First-principles data

With DFT-r2SCAN, we obtain for Pt1 Ta3 (space group #223) a formation energy from the elements of -0.5 eV atom⁻¹.